Calculated properties

Calculations on Ru3Pt5Al8 (Pm-3m) with r2SCAN meta-GGA yield a volume of 13.8 Å³/atom.